{"compound": "gaseous [MnBr2]2", "method": "ωB97M-V//PBE0-D3(BJ)", "remark": "spin-contaminated; a ground state's spin is unsure", "ground-state multiplicity": 1}
{"compound": "clean α-Al₂O₃(0001) slab", "system": "C atom (bonded to 3 H and Si; C-Si 1.85 Å; one of 2 alike) of intact adsorbed SiMe3(OMe), coverage 0.73 per nm²", "method": "HSE06 ΔSCF on r2SCAN+rVV10 geometries", "remark": "its lab check passed, but had no case like this; at best metastable, as a reacted form is lower", "carbon 1s ionisation energy referred to the adsorbate-free surface's vacuum level after calibration against a single measured line [eV]": 289.54}
{"compound": "monoclinic HfO2", "space_group": "P21/c", "system": "Sc on Hf's site, charge 0, spin 1/2, about C1 symmetry, nucleus: Hf with 7 O at 2.04 to 2.23 Å, 2.23 Å from the atom with the most spin", "method": "r2SCAN on HSE06 geometries", "remark": "a lower, rearranged state exists; the isotropic part lacks core polarization", "isotropic hyperfine coupling constant of ¹⁷⁷Hf [MHz]": -13.9, "axial hyperfine constant b of hafnium-177 with A∥ = a + 2b [MHz]": -0.59}
{"compound": "BH₃ on Cl/Mo(110) at an Cl precoverage of 8.9 atoms/nm²", "system": "1.12 nm² cell", "method": "rev-vdW-DF2", "remark": "the layer rearranges into a higher form than its reference, and a lower one may exist", "nearest surface Mo distance from adsorbate B [Å]": 2.26, "nearest surface Mo distance from adsorbate H [Å]": 1.89, "maximum B-H bond length within the adsorbate [Å]": 1.29}
{"compound": "slab model of the tetragonal ZrO₂ (001) surface (P42/nmc, free-standing, 4 cation layers)", "system": "indexed on a 3.6 × 3.6 × 5.2 Å cell, in-plane lattice relaxed, with areas as cut, bare", "method": "r2SCAN+rVV10", "remark": "not checked against measurements; the film left that phase as it relaxed, and what it became depends on the search", "average bond length in cation layer 1 from the surface (averaged over both surfaces) [Å]": 2.072, "average bond length in cation layer 2 from the surface (averaged over both surfaces) [Å]": 2.123}
{"compound": "zinc blende AlN with Zn on 12.5% of the cation sites and Hf on 12.5% of the cation sites", "system": "stress-free, one quasi-random Al36Zn6Hf6N48 cell", "method": "r2SCAN+rVV10", "average Bader charge of Al [e]": 2.49, "average Bader charge of Hf [e]": 2.29, "average Bader charge of Zn [e]": 1.06, "average Bader charge of N [e]": -2.29}
{"compound": "SnF₄(001) facet", "system": "reaction Sn* + 4 F* + 4 Sn(acac)2(g) → Sn vacancy + Sn(acac)4(g) + 4 SnF(acac)(g) at a top Sn atom (originally bonded to 6 F), 1.65 nm² cell", "method": "HSE06-D3(BJ)//r2SCAN+rVV10", "remark": "r2SCAN+rVV10 missed its lab check on which materials etch", "total reaction energy per atom removed [eV]": 3.61}
{"compound": "CCN* dissociation to C2* + N* on the CoSi(100) surface exposing both Co and Si", "method": "rev-vdW-DF2", "remark": "this method missed its lab check", "activation energy from the adsorbed reactant [eV]": 1.36}
{"compound": "α-cristobalite SiO2(101) with 4.9 single silanols per nm², after replacing 4.9 OH per nm² by Cl", "system": "1.63 nm² cell", "method": "rev-vdW-DF2//r2SCAN+rVV10", "vacuum-level shift ΔE_vac from the unmodified surface, with the slab-interior potential as reference [eV]": 0.57}
{"compound": "free-standing monolayer InSe", "method": "G0W0 from r2SCAN", "calculated energy band gap [eV]": 3.02}
{"compound": "gas-phase ligand exchange Rh(acac)3 + BH3 → RhH(acac)2 + BH2OC(CH3)(CHC(CH3)(O))", "system": "acac: acetylacetonate", "method": "ωB97M-V//ωB97X-D3(BJ)", "remark": "not checked against measurements", "singlet TS enthalpy at 298 K with respect to the isolated reactants (step 1 of 2) [kJ mol⁻¹]": 3.3}
{"compound": "bare Ru(0001)", "system": "reaction AlCl3 → AlCl2* + Cl*, 1.01 nm² cell", "method": "optB88-vdW//r2SCAN+rVV10", "remark": "not checked against measurements", "final-state energy with products adsorbed, relative to reactants at infinite separation [eV]": -2.46}
{"compound": "melt-quenched amorphous InGaZnO₄ (quench rate 270 K/ps)", "system": "O atom (bonded to 2 In and 1 Zn at 1.93 to 2.07 Å), defect-free, quenched sample 8", "method": "HSE06 on r2SCAN geometries", "remark": "such values missed their lab check; a learned potential made the glass", "¹⁷O NMR quadrupolar coupling parameter C_Q [MHz]": 4.66}
{"compound": "dissociative electron attachment to gas-phase SeO₂F yielding SeOF⁻ + O", "method": "B2GP-PLYP-D3(BJ)//ωB97X-D3(BJ)", "remark": "not checked against measurements", "thermodynamic threshold (T = 0 K) [eV]": 0.65}
{"compound": "clean (111) surface of iridium", "system": "Si atom (in ClSi; bonded to Cl, and to 3 Ir of the surface) of reacted SiH3Cl (split into ClSi (on Ir) and 3 × H (on Ir)), coverage 0.98 per nm²", "method": "r2SCAN on r2SCAN+rVV10 geometries", "remark": "other products may be lower", "Bader charge on Si in the ground state [e]": 2.06, "net Bader charge of the core-ionized silicon atom, core-hole charge included [e]": 0.84, "adsorbate's uptake of Bader electrons in response to core ionisation (overstates the charge transfer)": 1.98}
{"compound": "interstitial O in amorphous In-Ga oxide (In:Ga = 3:1)", "system": "at a site where it rests at charge 0 as a peroxide ion, with O bonded to Ga at 1.90 Å, In at 2.24 Å, In at 2.45 Å, and O bonded to In at 2.18 Å, In at 2.28 Å, Fermi level at the conduction band minimum, against ½O2", "method": "HSE06 (relaxed in HSE06)", "remark": "a learned potential made the glass; not checked against measurements, and a related check on crystals missed; one site in one model", "energy required to form the defect in charge state 0 [eV]": 0.89, "energy required to form the defect in charge state -1 [eV]": 0.90, "energy required to form the defect in charge state -2 [eV]": -0.34}